We ran HISS on a Ga dangling bond (backed by two As and one O) with Si in place of the Ga near the interface of Al2O3 on cation-terminated In0.5Ga0.5As(001) (in In0.5Ga0.5As, 0.3 Å from the lower cation-terminated In0.5Ga0.5As(001)/Al2O3 interface (no. 2)) (remark: one site in one model; shallow levels aren't counted) and found that its stable charge with the Fermi level at the VBM of In0.5Ga0.5As is 2 e and its stable charge with the Fermi level at the CBM of In0.5Ga0.5As is 1 e.